Calculations on intermetallic Ca2Mg6Sn3 (space group P-62m) with r²SCAN yield an average Bader charge of Ca of 1.41 e, an average Bader charge of Mg of 1.23 e and an average Bader charge of Sn of -2.98 e.
With r²SCAN, we obtain for Na2TcF7 (sodium technetium fluoride) (space group C2/c) an average Bader charge of Na of 0.92 e, an average Bader charge of Tc of 2.71 e and an average Bader charge of F of -0.65 e.
With r²SCAN, we obtain for LaPt4In (space group Cmmm) an average Bader charge of La of 1.73 e, an average Bader charge of Pt of -0.63 e and an average Bader charge of In of 0.77 e.
With r²SCAN, we obtain for intermetallic Ba2Zn2In (space group Cmmm) an average Bader charge of Ba of 1.15 e, an average Bader charge of Zn of -0.60 e and an average Bader charge of In of -1.09 e.
Calculations on PbYGaCl6 (lead yttrium gallium chloride) (space group P4_2nm) with r²SCAN+rVV10 yield an average Bader charge of Pb of 1.37 e, an average Bader charge of Y of 2.18 e, an average Bader charge of Ga of 0.78 e and an average Bader charge of Cl of -0.72 e.
Calculations on intermetallic Sc8Ru2Zn (space group Imm2) with r²SCAN yield an average Bader charge of Sc of 1.25 e, an average Bader charge of Ru of -3.66 e and an average Bader charge of Zn of -2.69 e.
With r²SCAN, we obtain for CrFeP2 (chromium iron phosphide) (space group Pmc2_1) an average Bader charge of Cr of 0.91 e, an average Bader charge of Fe of 0.44 e and an average Bader charge of P of -0.67 e.
With r²SCAN, we obtain for Ti2Fe3Si (titanium iron silicide) (space group P6_3/mmc) an average Bader charge of Ti of 1.32 e, an average Bader charge of Fe of -0.59 e and an average Bader charge of Si of -0.85 e.
With r²SCAN, we obtain for Pt5As2 (platinum arsenide) (space group C2/c) an average Bader charge of Pt of -0.19 e and an average Bader charge of As of 0.48 e.
Calculations on intermetallic Mn2RhPd (space group Cmmm) with r²SCAN yield an average Bader charge of Mn of 0.77 e, an average Bader charge of Rh of -0.82 e and an average Bader charge of Pd of -0.73 e.
With r²SCAN, we obtain for intermetallic MgPdPt2 (space group P4/mmm) an average Bader charge of Mg of 1.65 e, an average Bader charge of Pd of -0.28 e and an average Bader charge of Pt of -0.69 e.
Calculations on κ-gallium sesquioxide (space group Pna2_1) with r²SCAN yield an average Bader charge of Ga of 2.00 e and an average Bader charge of O of -1.33 e.
With r²SCAN+rVV10, we obtain for TlYMgBr6 (space group P-31c) an average Bader charge of Tl of 0.73 e, an average Bader charge of Y of 2.10 e, an average Bader charge of Mg of 1.72 e and an average Bader charge of Br of -0.76 e.
Calculations on NbPdAu2 (space group P4/mmm) with r²SCAN yield an average Bader charge of Nb of 1.11 e, an average Bader charge of Pd of -0.02 e and an average Bader charge of Au of -0.55 e.
Calculations on OsOF5 (osmium(VII) oxide pentafluoride) (space group Pnma) with r²SCAN+rVV10 yield an average Bader charge of Os of 3.12 e, an average Bader charge of O of -0.49 e and an average Bader charge of F of -0.53 e.
Calculations on V2Rh5Si (vanadium rhodium silicide) (space group Pbam) with r²SCAN yield an average Bader charge of V of 1.27 e, an average Bader charge of Rh of -0.67 e and an average Bader charge of Si of 0.82 e.